| Formula | Case | Theory | Remark | Substitutional energy with respect to bulk molybdenum and bulk nickel [eV] |
|---|---|---|---|---|
| Mo on Ni's site in amorphous Ni60Nb40 | mean over sites | PBEsol on r2SCAN geometries | not checked against measurements; a learned potential made the glass; only 2 sites gave a value | 1.10 |